First-principles data

[HSE06] vacant Si site near the boundary between HfSiO4 and a Si(001) substrate, 1.8 Å into the Si from interface 1, the upper (001) face of Si against HfSiO4, at a site bonded to 4 Si (remark: one site in one model; shallow levels aren't counted; a nearby site is lower; a lower state of another sort isn't counted; the defect moves or rebonds away from this site; includes a wider rearrangement of the stack): equilibrium trap charge state with E_F at E_v of Si = 2 e, q at E_F = E_CBM of Si = -2 e
[PBEsol on HSE06 geometries] rutile titanium dioxide in P4_2/mnm, Ru_Ti, charge -1, spin 1/2, about D2h symmetry, nucleus: Ru with 6 O at 2.00 to 2.05 Å, part of the defect and with the most spin: net spin within the atom's Voronoi cell = 0.716 electrons
[HISS] Ga vacancy with added H near the interface of pseudomorphic Al0.25Ga0.75N on GaN(0001), 4.2 Å into the Al0.25Ga0.75N from interface 1, the Ga face, (0001), of GaN against Al0.25Ga0.75N (remark: one site in one model; a metastable level in HSE06; the defect moves or rebonds away from this site; the same calculation in HSE06 missed its lab check): +4/+3 trap level above the GaN valence band edge = 0.91 eV, +3/+2 trap level above the GaN valence band edge = 1.83 eV
[PBEsol on HSE06 geometries] atomistic model 2 of the all-amorphous SiO2-on-InGaZnO4 stack, O vacancy with added H (charge +3; 0.6 Å into the amorphous InGaZnO4 from the interface; nearest its centre are H at 0.0 Å, O at 1.0 Å and O at 2.0 Å) in a stack (remark: atoms' shifts narrowly missed their lab check; one small model of the interface; includes a wider rearrangement of the stack; atoms move off their sites; the passivant doesn't stay bonded at the defect): initial-state O 1s core-electron binding energy shift (ΔCEBE) induced by the defect on one atom lying 2.7 Å from its centre, the lower in value of 2 classes at that radius = 0.93 eV, defect-induced O 1s BE shift without final-state effects (one atom 2.7 Å from the defect center, higher signed value of the 2 site types there) = 1.00 eV, defect-induced initial-state ΔE_B(Zn 2p) for one atom at a distance of 2.9 Å from the defect center = 0.97 eV, defect-induced initial-state ΔE_B(O 1s) for one atom at a distance of 3.0 Å from the defect center = 0.75 eV, defect-induced initial-state ΔE_B(In 3d) for one atom at a distance of 3.1 Å from the defect center = 0.63 eV, defect-induced initial-state ΔE_B(O 1s) for one atom at a distance of 3.1 Å from the defect center = 1.47 eV
[HSE06//r2SCAN+rVV10] initially clean α-Al2O3(1-102) surface after adsorption of 0.8 HF molecules per nm², 1.22 nm² cell: E_v of the slab's upper half relative to E_vac = -7.59 eV, LUMO level of the upper half of the slab relative to vacuum = -1.69 eV
[r2SCAN-D4//ωB97X-D3(BJ)] the gas-phase ligand exchange AlH(CH3)2 + Si(CH3)3(N(CH3)2) → Al(N(CH3)2)(CH3)2 + SiH(CH3)3 (remark: not checked against measurements): Δ_rH(298 K) = -44.2 kJ mol⁻¹
[PBEsol] Ge (001) (2×1 phase, H-capped elsewhere), band of the antisymmetric deformation of GeH3 bonded to Ge (4 modes per cell) at the reacting site after the step Ge2H6(g) → GeH3* + GeH3* (at the two atoms of one dimer (bare Ge and bare Ge)), 2.6 nm² cell (remark: the product may have lower forms): ω_harm (intensity-weighted mean) = 840 cm⁻¹
[HSE06] zircon-type hafnium silicate, F_O-Si_Hf, charge 0, spin 1/2, about C1 symmetry, nucleus: O with 1 Si at 1.61 Å and 1 Hf at 2.04 Å, 2.49 Å from the atom with the most spin: oxygen-17 hyperfine interaction tensor eigenvalue closest to zero = -21.5 MHz, principal component of A(¹⁷O) with the second-largest magnitude = -21.6 MHz, largest-magnitude principal value of the ¹⁷O hyperfine tensor = -39.2 MHz, core spin-polarisation contribution to A_iso(¹⁷O) = 4.22 MHz
[rev-vdW-DF2] reaction Rh(cod)(Cp)* → Rh(cyclo[CH2CH2CHCHCH2CHCHCH])(Cp)* + H* on Rh(211) precovered with 7.9 O per nm², 1.78 nm² cell, cod: 1,5-cyclooctadiene (remark: this method missed its lab check on clean surfaces' barriers; the barrier may be too high, as the path starts above the reactants' lowest state; the layer rearranges into a higher form than its reference, and a lower one may exist): transition-state energy relative to the gas-phase reactant = -0.15 eV, change in apparent activation energy relative to the clean surface, both measured from the gas phase = 2.59 eV
[r2SCAN+rVV10] a free-standing (100) film of 4 cation layers cut from polar orthorhombic (Pca21) HfO2, polar axis c, with 2 H2O taken up on each face per 25 Å² cell (remark: not checked against measurements; sensitive to the arrangement of H; the k-mesh can miss a band edge): electron affinity referenced to the mean vacuum level of the two surfaces = 1.23 eV
[transition-state theory on RPBE with r2SCAN+rVV10's prefactor] a single Al adatom at a B step (with a triangular microfacet), with Ni in every second site of its edge, of Al(111) (remark: the same calculation in r2SCAN+rVV10 missed its lab check on barriers; the adatom is metastable, as it's lower once it enters or rearranges the surface; the clean slab's structure differs between functionals; the added element's arrangement is assumed): periphery-diffusion hopping rate per path along the foot of the step at 25 °C = 1000 s⁻¹, periphery-diffusion hopping rate per path along the foot of the step at 100 °C = 90000 s⁻¹, periphery-diffusion hopping rate per path along the foot of the step at 250 °C = 1.4e+07 s⁻¹, periphery-diffusion hopping rate per path along the foot of the step at 400 °C = 2.4e+08 s⁻¹
[HSE06] cubic strontium titanate, As_O, with the pure elements as reservoirs (remark: an unsure finite-size correction; not checked against measurements): defect formation energy at the valence band maximum (q = +7) = -5.47 eV
[ωB97M-V/SMD//B3LYP-D4 with 12 explicit outer waters] aqueous-phase [Pt(NO3)(OH)(H2O)2], square planar, singlet, ligand bound by 1 O; ligand, in any protonation state: nitrate: total IAO charge of the explicit outer hydration shell = 0.13 e
[DD-RSH-CAM] WO3 in P21/c, N on O's site, on the 4e site with 2 W neighbours at a mean 1.97 Å (remark: an unsure finite-size correction; a charge may not be stable; the carriers may be the host's own; this method missed its lab check): E(+7/+6) - E_VBM = 0.91 eV, E_CBM - E(+7/+6) = 2.95 eV
[PBEsol] vanadium disilicide in P6_222, P on Si's site near Si on V's site (remark: not checked against measurements): formation energy relative to that of off-center P on V's site = -0.32 eV
[PBE0-D3(BJ)/SMD//B3LYP-D4] NH3-aided breaking of the Si-Si bond by H2O under aqueous conditions in silicon modeled as the cluster SiH(OH)2-SiH3, 3 further explicit waters, etchant at 1 mol/L, associative path (remark: this method missed its lab check): relative Gibbs energy of the post-reaction complex (25 °C, separated reactants as zero) = -90.5 kJ mol⁻¹